Computed values

triclinic GaSrB₂S₅O [P1, triclinic] by r2SCAN => formation energy -1.09 eV/atom
Ta3Mo5 [Im-3m] by r2SCAN => electron-phonon coupling constant λ 0.237, electrons' mean free path at 300 K 18.82 nm
tetragonal CoLi₂Sr₂O₂S₂ [I4/mmm, tetragonal], uniaxial [001] strain of +0.75% by LDA => magnetic moment 0.20 μB/atom
3R-MoSSe [R3m, rhombohedral], +0.75% equibiaxial strain in (0001) by r²SCAN+D3(BJ) => energy relative to the unstrained cell 1.530 meV/atom, mean in-plane stress, positive in tension 1.860 GPa